At the r²SCAN on HSE06 geometries level, the N_i defect in wurtzite AlN (No. 186) (charge +1, spin 1, about Cs symmetry, nucleus: N with 4 Al at 1.84 to 1.91 Å, 2.78 Å from the atom with the most spin, mean of 6 alike) (remark: in a test radical the isotropic part was over 25% off the all-electron value) shows a ¹⁴N Fermi contact hyperfine constant of 3.14 MHz and a ¹⁴N anisotropic hyperfine constant b (A∥ = a + 2b) of 0.97 MHz.
At the r²SCAN on HSE06 geometries level, the Sb_Si defect in sinoite (N2OSi2) (charge 0, spin 1/2, about C1 symmetry, nucleus: N with 2 Si at 1.69 Å and 1 Sb at 2.02 Å, 2.02 Å from the atom with the most spin) (remark: in a test radical the isotropic part was over 25% off the all-electron value) shows a ¹⁴N Fermi contact hyperfine constant of 57.3 MHz and a ¹⁴N anisotropic hyperfine constant b (A∥ = a + 2b) of 11.9 MHz.